Calculated properties

We ran PBEsol on NpAl3 [Pm-3m] (+3% uniaxial strain along [110]) (remark: not the ground state) and found that its theoretical density is 6.954 g/cm^3, its ⟨dNN⟩ is 2.977 Å, its shortest Al–neighbor distance in the first coordination shell is 2.977 Å, its maximum first-shell Al–neighbour separation r_max is 3.068 Å and its mean transverse normal strain is -0.680 %. When unstrained NpAl3 (Pm-3m) is measured, the density is 6.817 g/cm³ (X-ray density).